Simulation summary

1. Cu2Ru2YC (P4/mmm), on the lattice of YRu2Zn2C: r²SCAN+SOC calculated band gap 0.00 eV
2. Ba2Pt2Zn (R-3m): HSEsol calculated band gap 0.00 eV